Computed values

| crystal | symmetry | case | theory | remark | result |
|---|---|---|---|---|---|
| orthorhombic Au14MnGe | Amm2, no. 38 | neutral antisite Mn on the Au sublattice (MnAu) (site 6 of 7), calculated in a cell of 32 atoms | DFT (r2SCAN) | - | mean outward shift of the defect site's first shell of neighbours -0.036 Å; largest shift of a host atom 0.071 Å |
| Mn4CrO8 | C2/m | neutral Mn interstitial, 26-atom cell | r2SCAN+rVV10 | not the ground state | density of states within about 0.4 eV of the Fermi level 0.237 states/eV per atom; spin polarisation near the Fermi level 80.56 %; net spin moment of the cell 43 μB; largest spin moment on one atom 4.127 μB |
| Sr2N2I | C2/c | - | r2SCAN-L | - | density of states within about 0.4 eV of the Fermi level 0.425 states/eV per atom |
| cubic VHfF6 | Fm-3m, no. 225 | - | hybrid DFT (HSE06) | - | calculated widest gap near the Fermi level 3.806 eV; calculated gap between filled and empty levels 3.806 eV; largest spin moment on one atom 2.714 μB |
| trigonal Ti2TaC2Si | P-3m1, no. 164 | neutral antisite Si on the C sublattice (SiC) (next to 3 Ta and 3 Ti), supercell size: 48 atoms, reference: pure elements | DFT (LDA) | doubtful: it includes the strain energy of another functional's geometry | formation energy 3.38 eV |
| orthorhombic W4TaTi | Cmmm, no. 65 | - | EAM (force field) | - | bulk modulus 241 GPa |
| rhombohedral Cu3Na2FrP2 | R-3m, no. 166 | Ba substituting for Fr (BaFr), sublattice concentration 1/4 | DFT (r2SCAN) | - | substitution energy -0.46 eV |
| trigonal La3N2S | P-3m1, no. 164 | (11-20) facet, thickness t = 7.6 Å | optB88-vdW | - | calculated band gap 0.00 eV |
| In2MnNiO6 | P21/c | (010) surface, 10.6 Å film | HSEsol | - | calculated band gap 2.62 eV |
| MgSc2Au | P4/mmm | - | hybrid DFT (HSE06) | - | elastic constant C33 135.8 GPa; elastic constant C44 75.82 GPa; Poisson's ratio (Hill average) 0.214 |
| orthorhombic Bi3LiO4At2 | Amm2, no. 38 | (110) facet, thickness t = 7.9 Å | r2SCAN+D3(BJ) | - | electron affinity 3.12 eV |
| trigonal VWS2Se2 | P3m1, no. 156 | neutral Se vacancy (Vac_Se) (site 2 of 4), calculated in a cell of 36 atoms | PBEsol+DMFT | - | largest lasting moment of a d shell in the paramagnet 0.545 μB; largest instantaneous moment of a d shell 1.843 μB |
| Sc2Ni2Zn | - | (010) film, about 8 Å thick (on the ordered crystal's own axes), with Pt for the outermost Ni | DFT (PBEsol) | - | work function 4.17 eV |
| Cu2CdIn2Se5 | Cm | (010) surface, 4.1 Å film | DFT (r2SCAN) | - | electron affinity 3.88 eV |
| tetragonal Al3Ru6Nb2Ti | I4/mmm, no. 139 | - | WC | - | density of states within about 0.4 eV of the Fermi level 0.500 states/eV per atom |
| Ba3Pb5 | Cmcm | Ga substituting for Pb (11-fold site), 1 in 20 | MACE-MPA-0 (machine-learned potential) | - | substitution energy 0.12 eV |
| InGaSSe | P3m1 | sheet, 2 layers | HSE06+D3 | - | mean distance to the nearest neighbour 2.496 Å; height between the outermost atoms 13.30 Å; mean spacing of the layers 8.328 Å |
| Rb2PBr5 | I4mm | (100) surface, 19.3 Å film | WC | - | calculated smallest direct gap 2.311 eV |
| SnW2TaS8 | - | Se substituting for S (SeS) (next to 3 W) in a sheet, sublattice concentration 1/32 | SevenNet-0 (machine-learned potential) | - | substitution energy 0.29 eV |
| orthorhombic Si3Ge2Sn | Pmm2, no. 25 | Sb substituting for Sn (SbSn) (site 1 of 2), sublattice concentration 1/4 | hybrid DFT (HSE06) | - | calculated widest gap near the Fermi level 0.553 eV; calculated gap between filled and empty levels 0.000 eV |
| cubic PtSbAs | P213, no. 198 | neutral antisite As on the Pt sublattice (AsPt), supercell size: 48 atoms, reference: pure elements | optB88-vdW | doubtful: it includes the strain energy of another functional's geometry | formation energy 2.67 eV |
| monoclinic BiSbSTe2 | Cm, no. 8 | - | rev-vdW-DF2 | - | formation energy -0.23 eV/atom |
| tetragonal BiMgRb | P4/nmm, no. 129 | - | DFT (PBEsol) | - | bulk modulus 20 GPa |
| Al3GaP3Sb | Amm2 | - | vdW-DF3-opt1 | - | mean electron effective mass 0.31 m_e |